Calculated properties

Compound	Space group	Case	Method	Remark	Result
SiF3CH3* dissociation to SiF2CH3* + F* at the (110) surface of tungsten	-	-	harmonic transition-state theory on rev-vdW-DF2	this method missed its lab check on barriers; DFT didn't follow the whole path	log10(k_f/s⁻¹) at 200 °C 8.5; log10(k_f/s⁻¹) at 300 °C 9.1; log10(k_f/s⁻¹) at 400 °C 9.4; log10 of the site-normalized backward rate constant in s⁻¹ at unit coverages, 300 °C 4.3; log10 of the reactive uptake coefficient per gas-surface collision at T = 300 °C -4.0
Al-decorated Σ11 (113)[1-10] STGB of FCC Ir	-	replacing Ir, 8.16 solute atoms per nm²	LAK + Landauer transport	the same calculation in r2SCAN missed its lab check on pure metals' clean boundaries; may not be converged	excess specific resistance relative to the clean boundary 0.602 fΩ m²; area-normalized resistance 0.901 fΩ m²; average reflection probability R 64.4 %; Landauer conductance per unit area 0.7145 ×10¹⁵ S/m²
N_O with added H near the a-Al2O3/a-InGaZn4O7 interface	-	6.4 angstroms inside the InGaZn4O7 (amorphous) from interface 1	r²SCAN	one site in one model; includes a wider rearrangement of the stack; its depth differs with its charge; not checked against measurements	energy required to remove the H atom to a free neutral atom at fixed defect charge +3 3.86 eV
YPtGe	Pnma	geometry optimized at the r²SCAN level, axis convention b < a < c	HSE06 + Boltzmann transport with a constant mean free path	the same calculation in r2SCAN missed its lab check; so anisotropic that a polycrystal's value can lie far from the mean	1/(e·abs(mean R_H)) at 295 K 2.56 ×10²² cm⁻³; Hall mobility at 295 K normalized to a 1 nm mean free path 1.38 cm²/(V s)
interstitial F in amorphous In-Zn oxide (In:Zn = 1:3)	-	at a site where it rests at charge -1 as a fluoride ion, with F bonded to Zn at 1.96 Å, Zn at 2.05 Å, Fermi level at the conduction band minimum, against ½F2	HISS	a learned potential made the glass; not checked against measurements; one site in one model	energy required to form the defect in charge state -1 -3.31 eV
bare Ru(0001)	-	reaction Ta(NMe2)5 → C10H29N5Ta* + H* (by C-H scission; Ta(NMe2)5 = pentakis(dimethylamido)tantalum) at a full inhibitor layer of butanethiol (bound by BuSH → C4H9S* + ½ H2; 5.7 per nm²), less one molecule per cell,, 1.57 nm² cell	rev-vdW-DF2//r²SCAN+rVV10	not checked against measurements; from a constrained structure, not a true saddle	transition-state level, with the zero of energy at the separated reactants 4.14 eV; reaction barrier from the adsorbed state 4.75 eV; E_TS(inhibited) − E_TS(uninhibited), each at its best site 5.60 eV
NiSi	Pnma	vacancy-mediated Si self-diffusion jump, hop length 2.64 Å, hop vector (-0.36, -0.5, -0.17) in units of the lattice vectors a, b, c	RPBE	not checked against measurements	energy barrier E_b 0.90 eV
regular As-As bond with added F near the interface of Al2O3 on As-terminated In0.5Ga0.5As(001)	-	1.2 Å deep in In0.5Ga0.5As, interface 1, top As-terminated In0.5Ga0.5As(001)/Al2O3 interface	HSE06	one site in one model; the passivant doesn't stay bonded at the defect; includes a wider rearrangement of the stack; not checked against measurements	binding energy (positive if bound) relative to interstitial F 8.6 Å into the In0.5Ga0.5As (Fermi level at the VBM of In0.5Ga0.5As) 2.11 eV; binding energy (positive if bound) relative to interstitial F 8.6 Å into the In0.5Ga0.5As (Fermi level at mid-gap of In0.5Ga0.5As) 2.24 eV; binding energy (positive if bound) relative to interstitial F 8.6 Å into the In0.5Ga0.5As (Fermi level at the CBM of In0.5Ga0.5As) 2.24 eV